Simulation summary

r2SCAN gives ordered In$_{0.5}$Al$_{0.5}$N in Pna2$_{1}$ a rms displacement at 298 K (In, a) of 0.064 Å, a rms displacement at 298 K (In, b) of 0.064 Å, a rms displacement at 298 K (In, c) of 0.066 Å, a rms displacement at 298 K (Al, a) of 0.060 Å, a rms displacement at 298 K (Al, b) of 0.059 Å and a rms displacement at 298 K (Al, c) of 0.061 Å.
r2SCAN gives Cs$_{2}$F$_{6}$Th in Immm a rms displacement at 298 K (Cs, a) of 0.139 Å, a rms displacement at 298 K (Cs, b) of 0.131 Å, a rms displacement at 298 K (Cs, c) of 0.146 Å, a rms displacement at 298 K (Th, a) of 0.087 Å, a rms displacement at 298 K (Th, b) of 0.104 Å and a rms displacement at 298 K (Th, c) of 0.108 Å.
r²SCAN+U predicts that CoMnO$_{6}$Te in P4$_{2}$nm has a rms displacement at 298 K (Co, c) of 0.053 Å, a rms displacement at 298 K (Co, perpendicular to c) of 0.064 Å, a rms displacement at 298 K (Mn, c) of 0.049 Å, a rms displacement at 298 K (Mn, perpendicular to c) of 0.054 Å, a rms displacement at 298 K (Te, c) of 0.046 Å and a rms displacement at 298 K (Te, perpendicular to c) of 0.049 Å.
r2SCAN predicts that KLuO$_{7}$P$_{2}$ in P2$_{1}$/c has a rms displacement at 298 K (P, a) of 0.094 Å, a rms displacement at 298 K (P, b) of 0.087 Å, a rms displacement at 298 K (P, c) of 0.092 Å, a rms displacement at 298 K (O, a) of 0.124 Å, a rms displacement at 298 K (O, b) of 0.124 Å and a rms displacement at 298 K (O, c) of 0.132 Å.
r²SCAN+U gives MgMn2GaO6 in P1 a rms displacement at 298 K (Ga, a) of 0.060 Å, a rms displacement at 298 K (Ga, b) of 0.062 Å, a rms displacement at 298 K (Ga, c) of 0.063 Å, a rms displacement at 298 K (O, a) of 0.068 Å, a rms displacement at 298 K (O, b) of 0.067 Å and a rms displacement at 298 K (O, c) of 0.071 Å.
r2SCAN predicts that CaCuMg30O32 in P4/mmm has a rms displacement at 298 K (O, c) of 0.063 Å and a rms displacement at 298 K (O, perpendicular to c) of 0.065 Å.
r²SCAN+rVV10 predicts that Ba$_{2}$Sb in I4/mmm has a rms displacement at 298 K (Ba, c) of 0.134 Å, a rms displacement at 298 K (Ba, perpendicular to c) of 0.144 Å, a rms displacement at 298 K (Sb, c) of 0.105 Å and a rms displacement at 298 K (Sb, perpendicular to c) of 0.123 Å.
r²SCAN+rVV10 predicts that Cl$_{9}$Cs$_{3}$Tl$_{2}$ in R-3c has a rms displacement at 298 K (Cs, c) of 0.173 Å, a rms displacement at 298 K (Cs, perpendicular to c) of 0.163 Å, a rms displacement at 298 K (Tl, c) of 0.144 Å, a rms displacement at 298 K (Tl, perpendicular to c) of 0.138 Å, a rms displacement at 298 K (Cl, c) of 0.170 Å and a rms displacement at 298 K (Cl, perpendicular to c) of 0.161 Å.